First-principles data

compound; symmetry; case; method; surface energy σ [J/m2]
Ca2PtInGaAs3; P3m1; (10-11) surface; r²SCAN+rVV10; 0.98